Simulation summary

NaMg3Al6Si6O18(BO3)3(OH)4 (R3m) / r²SCAN / O c-axis RMS displacement at 298 K: 0.075 Å / root-mean-square displacement of oxygen perpendicular to the c axis at 298 K: 0.075 Å